DFT results

formula & space group & system & theory & remark & result \\
\hline
initially bare Ag(100), after adsorbing 18.1 O per nm² & - & 1.33 nm² cell & r2SCAN+rVV10 & a rebuilt layer, which a real surface needn't reach; the slab may be too thin; this method missed its lab check on level shifts & work function 5.62 eV; work function change relative to the unmodified surface 1.35 eV \\
amorphous indium gallium zinc oxide with an atomic ratio of In:Ga:Zn = 3:2:1 & - & O atom (neighbours Ga at 1.81 Å (which has 4 O), Ga at 1.87 Å (4 O), Ga at 1.99 Å (5 O); 3.29 Å from the defect) at an O vacancy holding one H (charge +1; as H on metal; the missing O was bonded to 2 In and 1 Ga; nearest metals In at 1.9 Å, In at 2.1 Å, Ga at 2.7 Å, Ga at 3.1 Å and Ga at 3.4 Å) & DFT (r2SCAN) & such values missed their lab check; a learned potential made the glass & electric quadrupole coupling constant C_Q of the O-17 nucleus 5.19 MHz; quadrupolar asymmetry parameter η$_Q$ 0.42 \\
bimolecular gas-phase insertion step SiHCl + Pt(CH$_3$)$_2$(CO)$_2$ → Pt(SiHClCH$_3$)(CH$_3$)(CO)$_2$ & - & - & ωB97M-V//ωB97X-D3(BJ) & this method missed its lab check on transition metals' reaction enthalpies & H(products) − H(reactants) at 298 K -288.3 kJ mol⁻¹; free enthalpy of reaction Δ$_r$G at 100 °C and 1 bar -222.7 kJ mol⁻¹; free enthalpy of reaction Δ$_r$G at 200 °C and 1 bar -204.8 kJ mol⁻¹; free enthalpy of reaction Δ$_r$G at 300 °C and 1 bar -187.0 kJ mol⁻¹; free enthalpy of reaction Δ$_r$G at 400 °C and 1 bar -169.4 kJ mol⁻¹ \\
amorphous In-Zn oxide (In:Zn = 1:1) & - & Zn atom (bonded to 4 O; to 5 O without the defect; 2.29 Å from the defect) at an O vacancy (charge 0; the missing O was bonded to 1 In and 3 Zn; nearest metals In at 1.9 Å, Zn at 2.0 Å, Zn at 2.3 Å, Zn at 2.4 Å and In at 2.9 Å) & DFT (r2SCAN) & not checked against measurements; a learned potential made the glass; it may ionize in a larger cell; with the core hole its sign may differ & initial-state Zn 1s core-level shift (CLS) from the mean Zn binding energy in the defect-free film 0.29 eV; initial-state ΔBE(Zn 1s) vs. the same atom without the defect 0.49 eV \\
amorphous In-Ga-Zn oxide (In:Ga:Zn = 2:3:1) & - & Ga atom (bonded to 4 O; 1.89 Å from the defect) at an O vacancy (charge +2; the missing O was bonded to 1 In, 1 Ga and 1 Zn; nearest metals Zn at 1.7 Å, Ga at 1.9 Å, In at 2.3 Å, Ga at 3.5 Å and Ga at 3.8 Å) & LAK on r2SCAN geometries & such values missed their lab check; a learned potential made the glass; the sign means little, as η is near 1 & gallium-71 quadrupolar coupling C_Q 13.7 MHz \\
interstitial W atom in organosilicate glass (SiCOH) with 25% CH$_2$ bridges & - & defect charge +1, ensemble average over cells & DFT (r2SCAN) & the glass is a bond-switching model & q$_{Bader}$(W) at the starting point of migration 1.77 e; net magnetic moment (spin) before the hop 1.7 μ_B; nearest-neighbour distance of W in the initial state of migration 1.69 Å; strain energy of the amorphous host at the initial state of the hop 8.21 eV \\
SiHCl2 adsorbed on Si-terminated PtSi(011) (axes b < a < c) precovered with 3.8 CH3 per nm² & - & A = 1.58 nm² & RPBE//rev-vdW-DF2 & the same calculation in rev-vdW-DF2 missed its lab check on clean surfaces & formation energy relative to HCl(g), SiH$_4$(g) and H$_2$(g) -1.78 eV; weakening of adsorption relative to the clean surface (positive if weaker) 0.14 eV \\
nitrogen on the oxygen site near the interface of SiO$_2$ on polar-face GaN & - & GaN(000$\bar{1}$)/a-SiO$_2$, N face, interface 2, 1.2 Å into a-SiO$_2$, site coordinated by 2 Si & HISS & one site in one model; shallow levels aren't counted; includes a wider rearrangement of the stack & q(E$_F$ = E$_{VBM}$), GaN 2 e; most stable defect charge when the Fermi energy is at the bottom of the GaN conduction band -1 e \\
Ti(CH3CH(CH2)O)(CH3CH(CH3)O)3 adsorbed on Si/Ti-terminated Ti5Si3(0001) & - & - & RPBE//rev-vdW-DF2 & the same calculation in rev-vdW-DF2 missed its lab check; the program warned about an electronic state & E$_f$ (vs. Ti(s), CH$_4$(g), H$_2$O(g), H$_2$(g)) 6.45 eV \\
the gas-phase dissociative ionization e⁻ + Sn(Me-amd)2 → Sn(Me-amd)⁺ + Me-amd + 2 e⁻ & - & Me-amd: N,N'-dimethylacetamidinato & ωB97M-V//ωB97X-D3(BJ) & not checked against measurements & minimum energy thermochemically required for the reaction at 0 K 8.73 eV \\
the gas-phase dissociation TiCl4(thf) → TiCl3(thf) + Cl & - & thf: tetrahydrofuran & PBE0-D3(BJ)//ωB97X-D3(BJ) & not checked against measurements & dissociation energy at 0 K 3.05 eV \\
Ti$_2$AlN & #194 & Mg$_\text{i}$ defect & PBEsol on r2SCAN geometries & not checked against measurements; it pushes an atom of Al off its site & Mg defect formation energy (reference: elemental bulk Mg) 3.33 eV \\